Simulation summary

At the HSE level, interstitial argon in α-quartz germanium dioxide in P3_121 (Δμi = 0 for all elements, relative to the elemental phases) (remark: a lower state may be missing; not checked against measurements) shows a formation energy with Fermi level in mid gap of 3.01 eV, a most stable charge with Fermi level in mid gap of 0.00 e and a formation energy with Fermi level at valence band top (charge 0) of 3.01 eV.
At the r2SCAN with HSE06 band edges level, carbon replacing zinc in Zn3MgSe4 in P-43m (chemically ordered alloy, growth conditions giving the lowest formation energy, Δμ(C) = 0 eV, Δμ(Zn) = -1.67 eV with respect to elemental C and Zn) (remark: not checked against measurements) shows a formation energy with Fermi level in mid gap of 5.07 eV.